DFT results

At the GGA-PBEsol level, Al2Ga2GeO8(001) surface [C2/m, monoclinic] (7.6 Å slab) shows a specific surface energy of 1.39 J/m^2.
At the WC level, the (100) surface of Si5C [Imm2] (5.3 Å film) (remark: doubtful: it includes the strain energy of another functional's geometry) shows a specific surface energy of 1.58 J/m^2.
At the PET-MAD-S 1.6+D3(BJ) (machine-learned potential) level, fergusonite NbLaO4(010) surface [C2/c, monoclinic] (5.7 Å slab) shows a specific surface energy of 1.15 J/m^2.
According to GGA-PBEsol, wurtzite InSb(11-20) surface (4.7 Å slab) has a specific surface energy of 0.38 J/m^2.